DFT-PBEsol predicts that Al2B4N3P3 (C222) (+1.5% uniaxial strain along [100]) has a lowest optical phonon frequency at Γ (imaginary shown as negative) of 172.5 cm^-1, an average κ<sub>L</sub> at room temperature of 25.21 W m-1 K-1 and an isotopically pure lattice thermal conductivity κ<sub>pure</sub> at room temperature, averaged over x, y and z of 25.41 W m-1 K-1. TM predicts that intermetallic Ti<sub>4</sub>CuAl<sub>3</sub> (#123) has a DOS near E<sub>F</sub> (about ±0.2 eV) of 0.803 states/eV per atom.